Computed values

[hybrid DFT (HSE06)] In5N3Sb2 (R-3m), on the lattice of In5N3As2: calculated energy gap = 0.0 eV
[DFT (PBEsol)] tetragonal intermetallic TiPt6Pd (P4/mmm, No. 123), at 15 GPa: mean atomic volume = 14 A^3/atom
[hybrid DFT (HSE06)] tetragonal intermetallic Ni2CuIn4 (I4/mmm, No. 139): mean atomic volume = 17 A^3/atom
[DFT (r2SCAN)] rhombohedral CdHfN2 (cadmium hafnium nitride) (R-3m, No. 166): hole effective mass (harmonic mean over directions) = 0.509 mₑ
[hybrid DFT (HSE06)] CaF2 (Fm-3m), +0.75% uniaxial strain along [110]: calculated energy gap = 9.4 eV [experimental value: unstrained CaF2 (fluorite, Fm-3m): band gap = 12.0 eV]
[hybrid DFT (HSE06)] trigonal In2Al4P3As3 (P3m1, No. 156), +2% biaxial strain in the (0001) plane (remark: without LO-TO splitting): maximum zone-center phonon frequency (no LO-TO splitting) = 457 cm-1
[HSE06+D3(BJ)] rhombohedral La3N2 (lanthanum nitride) (R-3m, No. 166): stiffness matrix element C33 = 123.6 GPa, stiffness matrix element C44 = 3.41 GPa, νH = 0.389
[PET-OMat-S (machine-learned potential)] Hf2PdIn (P4/mmm): stiffness matrix element C44 = 61.55 GPa, νH = 0.343, longitudinal wave speed cL in a polycrystal = 3.641 km s⁻¹, polycrystalline transverse sound velocity = 1.779 km s⁻¹, Debye temperature (elastic) = 219.8 K
[DFT (r2SCAN)] NiAs-type NbS (P63/mmc), +1.5% biaxial strain in the (10-10) plane: lowest zone-centre optic mode frequency (negative when imaginary) = 130.8 cm-1
[DFT (PBEsol)] hexagonal Ba2NiZnAs2 (barium nickel zinc arsenide) (P-6m2, No. 187) (remark: doubtful): bulk resistivity at room temperature = 109 μΩ·cm
[DFT (PBEsol)] cubic intermetallic MgYAuCu (F-43m, No. 216) (remark: without LO-TO splitting): maximum zone-center phonon frequency (no LO-TO splitting) = 226 cm-1
[PET-OMat-S (machine-learned potential)] In4GaAsSb4 (Imm2): lowest zone-centre optic mode frequency (negative when imaginary) = 32.59 cm-1
[DFT (r2SCAN)] ZrZnAl2 (P4/mmm), at 1.5 GPa: mean atomic volume = 16 A^3/atom
[DFT (PBEsol)] orthorhombic ZrHf2C2 (zirconium hafnium carbide) (Immm, No. 71): bulk resistivity at room temperature = 22 μΩ·cm
[DFT (LDA)] orthorhombic TiTaGe2 (titanium tantalum germanide) (Pmmm, No. 47): calculated energy gap = 0.0 eV
[r²SCAN+rVV10+SOC] rhombohedral CsAg2RhF6 (cesium silver rhodium fluoride) (R-3, No. 148): mean atomic volume = 17 A^3/atom
[revTPSS] cubic barium hexafluorostannate (Fm-3m, No. 225): mean atomic volume = 24 A^3/atom
[hybrid DFT (HSE06)] Co2InGe2 (C2/m): electronic DOS in a window of about ±0.4 eV centered on the Fermi energy = 0.267 states/eV per atom
[hybrid DFT (HSE06)] tetragonal intermetallic PdAu3Zn4 (P4/mmm, No. 123): lowest zone-centre optic mode frequency (negative when imaginary) = 46.38 cm-1
[HISS] monoclinic InGeS3 (C2/m, No. 12), -3% biaxial strain in the (001) plane, other dimensions held: calculated energy gap = 2.1 eV
[DFT (PBEsol)] tetragonal InGa2P3 (indium gallium phosphide) (I-4m2, No. 119), +2.4% biaxial strain in the (001) plane: energy difference ΔE with respect to the unstrained lattice = 8.592 meV atom⁻¹, average in-plane normal stress (+ tensile, − compressive) = 2.631 GPa
[hybrid DFT (HSE06)] tetragonal YPt3P (yttrium platinum phosphide) (P4mm, No. 99), -3% biaxial strain in the (001) plane: electronic DOS in a window of about ±0.2 eV centered on the Fermi energy = 0.281 states/eV per atom, energy difference ΔE with respect to the unstrained lattice = 32.18 meV atom⁻¹, average in-plane normal stress (+ tensile, − compressive) = -10.71 GPa
[DFT (PBEsol)] trigonal In5AlP4As2 (P3m1, No. 156): ΔHf = -0.2 eV atom⁻¹
[r²SCAN+D3(BJ)] Mg2GaSn (I4/mmm): mean atomic volume = 21 A^3/atom